## BaCsLa$_{3}$SSb$_{2}$SeTe [R3m, no. 160]
HSE06 results
energy of formation: -1.8 eV per atom

## Co$_{4}$Fe$_{11}$Hf$_{8}$Zn [C2/m, no. 12]
r2SCAN results
energy of formation: -0.2 eV per atom

## Be$_{3}$CuS$_{4}$ [Pmm2, no. 25]
r²SCAN+rVV10 results
energy of formation: -0.9 eV per atom

## H$_{5}$Ta$_{4}$V$_{8}$ [P-6m2, no. 187]
r2SCAN results
energy of formation: -0.1 eV per atom